{"formula": "cesium tin phosphide CsSnP", "sg": "P6₃mc", "xc": "DFT-PBEsol", "effective mass of electrons [m_0]": 0.15}
{"formula": "potassium sodium lithium telluride KNaLi₂Te₂", "sg": "Pmma", "case": "1/1 superlattice", "xc": "DFT-PBEsol", "effective mass of electrons [m_0]": 0.24}